DFT results

second transition state in the aqueous oxidation of the Ge-Si bond of GeH2(SiH3)-SiH3 (a cluster model of SiGe) by H2O2, 3 further explicit waters, etchant at 1 mol/L, multistep oxidation; at this point: Ge-O forms, Ge-Si breaks, O-O breaks and 2 H transfers by ωB97M-V/SMD//B3LYP-D4 => Wiberg bond index of the Ge–Si bond to the leaving group 0.60, central Ge atomic charge (IAO) -0.08 e, IAO charge on the leaving Si 0.76 e, Wiberg bond index of the forming Ge–O bond 0.12
second transition state in the aqueous oxidation of the Ge-Si bond of Ge(SiH3)(OH)2-SiH3 (a cluster model of SiGe) by HO2⁻, 3 further explicit waters, etchant at 1 mol/L, multistep oxidation; at this point: Si-O forms and Ge-O breaks by ωB97M-V/SMD//B3LYP-D4 => Wiberg bond index of the Ge–Si bond to the leaving group 0.92, central Ge atomic charge (IAO) 0.83 e, IAO charge on the leaving Si 0.46 e
first intermediate in the aqueous cleavage of the Ge-Si bond of Ge(SiH3)(OH)2-SiH3 (a cluster model of SiGe) by water, 3 further explicit waters, in pure water, associative path; at this point: adduct by ωB97M-V/SMD//B3LYP-D4 => Wiberg bond index of the Ge–Si bond to the leaving group 0.93, central Ge atomic charge (IAO) 0.86 e, IAO charge on the leaving Si 0.40 e
the first transition state in the aqueous oxidation of the Ge-Si bond of GeH(SiH3)2-SiH3 (a cluster model of SiGe) by HO2⁻, 3 further explicit waters, etchant at 1 mol/L, multistep oxidation; at this point: Si-O forms by ωB97M-V/SMD//B3LYP-D4 => Wiberg bond index of the Ge–Si bond to the leaving group 0.98, central Ge atomic charge (IAO) -0.12 e, IAO charge on the leaving Si 0.49 e
first transition state for hydrolysis of the Ge-Si bond of the SiGe cluster model GeH2(SiH3)-SiH3 in aqueous solution, 3 further explicit waters, in pure water, direct path with no adduct; at this point: Ge-O forms and Ge-Si breaks by ωB97M-V/SMD//B3LYP-D4 => Wiberg bond index of the Ge–Si bond to the leaving group 0.11, central Ge atomic charge (IAO) 0.58 e, IAO charge on the leaving Si -0.28 e, Wiberg bond index of the forming Ge–O bond 0.51
the intermediate in the aqueous oxidation of the Ge-Si bond of GeH(SiH3)(OH)-SiH3 (a cluster model of SiGe) by peracetic acid, 3 further explicit waters, etchant at 1 mol/L, multistep oxidation; at this point: with the bond whole by ωB97M-V/SMD//B3LYP-D4 => Wiberg bond index of the Ge–Si bond to the leaving group 0.87, central Ge atomic charge (IAO) 0.37 e, IAO charge on the leaving Si 0.60 e
the first intermediate in the aqueous cleavage of the Ge-Si bond of GeHF2-SiH3 (a cluster model of SiGe) by F⁻, 3 further explicit waters, etchant at 1 mol/L, associative path; at this point: adduct by ωB97M-V/SMD//B3LYP-D4 => Wiberg bond index of the Ge–Si bond to the leaving group 0.94, central Ge atomic charge (IAO) 1.12 e, IAO charge on the leaving Si 0.41 e
second transition state for cleavage of the Ge–Si bond in the SiGe cluster model GeH2(OH)-SiH3 by OH⁻ in water, 3 further explicit waters, etchant at 1 mol/L, associative path; at this point: Ge-Si breaks by ωB97M-V/SMD//B3LYP-D4 => Wiberg bond index of the Ge–Si bond to the leaving group 0.29, central Ge atomic charge (IAO) 1.06 e, IAO charge on the leaving Si -0.23 e
first transition state in the aqueous oxidation of the Ge-Si bond of GeH(SiH3)F-SiH3 (a cluster model of SiGe) by H2O2, 3 further explicit waters, etchant at 1 mol/L, multistep oxidation; at this point: Si-O forms and 2 H transfers by ωB97M-V/SMD//B3LYP-D4 => Wiberg bond index of the Ge–Si bond to the leaving group 0.65, central Ge atomic charge (IAO) 0.34 e, IAO charge on the leaving Si 0.72 e
Ge(SiH3)2F-SiH3(aq), before any attack on the bond shown by the dash by ωB97M-V/SMD//B3LYP-D4 => Wiberg bond index of the Ge–Si bond to the leaving group 0.96, central Ge atomic charge (IAO) 0.37 e, IAO charge on the leaving Si 0.45 e, E(HOMO) -9.621 eV, lowest unoccupied MO energy (orbital may be spatially diffuse) 0.574 eV
second transition state in the aqueous oxidation of the Ge-Si bond of Ge(OSiH3)3-SiH3 (a cluster model of SiGe under its native oxide) by H2O2, 3 further explicit waters, etchant at 1 mol/L, multistep oxidation; at this point: Ge-Si breaks by ωB97M-V/SMD//B3LYP-D4 => Wiberg bond index of the Ge–Si bond to the leaving group 0.56, central Ge atomic charge (IAO) 1.07 e, IAO charge on the leaving Si 0.75 e
second transition state in the aqueous oxidation of the Ge-Si bond of GeH(SiH3)(OH)-SiH3 (a cluster model of SiGe) by HO2⁻, 3 further explicit waters, etchant at 1 mol/L, multistep oxidation; at this point: Ge-O forms, Ge-Si breaks and O-O breaks by ωB97M-V/SMD//B3LYP-D4 => Wiberg bond index of the Ge–Si bond to the leaving group 0.38, central Ge atomic charge (IAO) 0.27 e, IAO charge on the leaving Si 0.84 e, Wiberg bond index of the forming Ge–O bond 0.18
the first intermediate in the aqueous oxidation of the Ge-Si bond of GeHF2-SiH3 (a cluster model of SiGe) by HO2⁻, 3 further explicit waters, etchant at 1 mol/L, multistep oxidation; at this point: adduct by ωB97M-V/SMD//B3LYP-D4 => Wiberg bond index of the Ge–Si bond to the leaving group 0.94, central Ge atomic charge (IAO) 1.07 e, IAO charge on the leaving Si 0.40 e, WBI of the newly formed Ge–O bond 0.64
Ge(SiH3)(OH)2-SiH3(aq), before any attack on the bond shown by the dash by ωB97M-V/SMD//B3LYP-D4 => Wiberg bond index of the Ge–Si bond to the leaving group 0.93, central Ge atomic charge (IAO) 0.85 e, IAO charge on the leaving Si 0.41 e, E(HOMO) -9.511 eV, lowest unoccupied MO energy (orbital may be spatially diffuse) 0.824 eV
intermediate formed during Ge–Si scission of Ge(OH)2F-SiH3 (SiGe model cluster) by OH⁻ in water, 3 further explicit waters, etchant at 1 mol/L, associative path; at this point: adduct by ωB97M-V/SMD//B3LYP-D4 => Wiberg bond index of the Ge–Si bond to the leaving group 0.91, central Ge atomic charge (IAO) 1.32 e, IAO charge on the leaving Si 0.41 e
the second intermediate in the aqueous cleavage of the Ge-Si bond of Ge(SiH3)(OH)2-SiH3 (a cluster model of SiGe) by HF2⁻ with NH4⁺, 3 further explicit waters, etchant at 1 mol/L, its parts already together, associative path; at this point: with the bond broken and a new group on the center by ωB97M-V/SMD//B3LYP-D4 => Wiberg bond index of the Ge–Si bond to the leaving group 0.03, central Ge atomic charge (IAO) 1.34 e, IAO charge on the leaving Si -0.27 e, WBI of the newly formed Ge–F bond 0.58